diffusion of F along the Ir(111)–α-quartz SiO2(0001) coincidence boundary, SiO2 being O-terminated, matched at 13:4 surface cells, rotated by 13.9°, SiO2 strained by -0.4% and -0.4% by RPBE (remark: the same calculation in r2SCAN missed its lab check; an idealized interface; metastable, as the host can rebuild around the defect; some host atoms leave their sites in the lowest form; the defect probably lies lower away from the interface) => relative stability of the F interstitial (energy above the lowest-energy F state there) 0.08 eV